DFT results

## bare MgO(100) surface, one impact of a neutral 50 eV Ar atom, incident along the normal, on a line that passes 1.09 Å from O at the top and 1.11 Å from Mg at the top, slab at 0 K
r2SCAN molecular dynamics results
remark: the total energy wasn't well conserved; one trajectory, not a mean
maximum E_recoil over all Mg atoms of the slab: 12.73 eV
maximum E_recoil over all O atoms of the slab: 9.25 eV